At the PBEsol on HSE06 geometries level, a Sr_Zr-F_O pair in monoclinic ZrO2 (space group P21/c) (charge 0, spin 1/2, on the O site with 3 Zr at a mean 2.09 Å, about C1 symmetry, nucleus: Zr with 7 O at 2.05 to 2.25 Å, 3.12 Å from the atom with the most spin) (remark: this charge is never the stable one; the isotropic part lacks core polarization) shows a Zr-91 spin-dipolar hyperfine constant A_dip (A∥ = A_iso + 2A_dip) of 0.14 MHz.
According to hybrid DFT (HSE06), Rh_Hf in hafnium zirconium oxide HfZrO4 (space group Pc) (polar orthorhombic phase, Hf and Zr in alternate (001) planes, charge +1, spin 1, about C1 symmetry, nucleus: Zr with 7 O at 2.06 to 2.28 Å, 3.64 Å from the atom with the most spin) (remark: hardly checked against measurements for such a metal; the isotropic part lacks core polarization) has a Zr-91 spin-dipolar hyperfine constant A_dip (A∥ = A_iso + 2A_dip) of -1.00 MHz.